Computed values

* cubic Ta in Im-3m, random distribution of Br on the Ta sublattice, N_defects/N_sites = 3.0/100: DFT (PBEsol) shortest Br–Br distance 3.33 Å, smallest separation between any bromine atom and its nearest tantalum neighbour 2.64 Å, shortest Ta–Ta distance 2.73 Å